Formula & Space group & System & Method & Result \\
\hline
hexagonal Sb2Te & P-3m1 & Cd substituting for Sb (site 3 of 3), 1 in 24 & DFT-LDA & substitution energy 0.60 eV \\
picotpaulite (TlFe2S3) & - & neutral sulfur vacancy (4-fold site), 24-atom cell & TASK & mean density of states in a window of roughly ±0.4 eV centred on E_F 0.436 states/eV per atom; spin polarisation in the vicinity of the Fermi level 2.82 %; largest local spin magnetic moment μ_spin 3.391 μ_B \\
LaRhPdP2 & - & (100) film, about 8 Å thick (on the ordered crystal's own axes) & r2SCAN meta-GGA & calculated E_gap 0.00 eV \\
orthorhombic Cu3Sr2S2O3 & Imm2 & - & DFT-LDA & formation energy per atom -1.43 eV atom⁻¹ \\
rhombohedral AlAu6MgBa2 & R-3m & (11-20) facet, 10.3 Å film & DFT-LDA & calculated E_gap 0.00 eV \\
hexagonal Hf4GeC2P & P-6m2 & (11-20) facet, 6.6 Å film & r2SCAN meta-GGA & mean density of states in a window of roughly ±0.2 eV centred on E_F 0.505 states/eV per atom \\
Ba2LuWO6 & Fm-3m & (110) surface, 11.7 Å film & r2SCAN meta-GGA & WF 3.47 eV \\
tetragonal Hg2Cd2MgSe5 & I-4m2 & (100) facet, 4.3 Å film & HSE06 hybrid DFT & VBM depth below vacuum 6.03 eV \\
Rh5CuAl4 & P4/mmm & (110) surface, 8.4 Å film & HSE06 hybrid DFT & calculated E_gap 0.00 eV \\
orthorhombic Sc3Te4 & Pbam & neutral scandium vacancy (site 2 of 2), 28-atom cell, Sc-rich & DFT (PBEsol) & formation enthalpy 2.46 eV \\
Ta3Ag2 & - & (110) film, about 7 Å thick, with Cd for the outermost Ag & HSE06 hybrid DFT & WF 4.60 eV \\
orthorhombic AlIn2P3 & C222 & neutral native phosphorus interstitial, 24-atom cell, from the pure elements & r2SCAN meta-GGA & formation enthalpy 3.50 eV \\